DFT results

With rVV10, we obtain for NiPTe (P3m1, #156) a bulk modulus B_0 of 57 GPa. Calculations on Hf2CdC (R-3m, #166) with DFT-PBEsol yield a bulk modulus B_0 of 128 GPa. With DFT-PBEsol, we obtain for LaYAl2 (P4/mmm, #123) a bulk modulus B_0 of 61 GPa. With DFT-r2SCAN, we obtain for ordered In0.5Al0.5S (I4/mcm, #140) a bulk modulus B_0 of 41 GPa. Calculations on In2Ga3AsSb4 (Imm2, #44) with PET-OMat-S (machine-learned potential) yield a bulk modulus B_0 of 42 GPa. Calculations on CsVOBr2Cl2 (C2) with PET-OMAD-S (machine-learned potential) yield a bulk modulus B_0 of 8 GPa. With DFT (LDA), we obtain for AsSBr (P-1, #2) (remark: doubtful: the cell is unstable against strain in DFT) a bulk modulus B_0 of 35 GPa. With DFT-HSE06, we obtain for CdRhPdZn (F-43m, #216) a bulk modulus B_0 of 148 GPa. Calculations on CsRb2Au3As2 (R-3m, #166) with PET-OMAD-S+D3(BJ) (machine-learned potential) yield a bulk modulus B_0 of 29 GPa. With rVV10, we obtain for K2ThBr6 (P-31m, #162) a bulk modulus B_0 of 10 GPa. Calculations on ordered W0.75Mo0.25C (Amm2, #38) with PET-MAD-S 1.6 (machine-learned potential) yield a bulk modulus B_0 of 318 GPa. Calculations on HfGeN2O (I4mm, #107) with SevenNet-0 (machine-learned potential) yield a bulk modulus B_0 of 136 GPa.